| crystal | method | bulk modulus B_0 [GPa] | expt. |
|---|---|---|---|
| rock salt indium nitride | GGA-PBEsol | 179 | bulk modulus 163 GPa (rock-salt, high-pressure phase, zero-pressure value, energy-dispersive XRD) |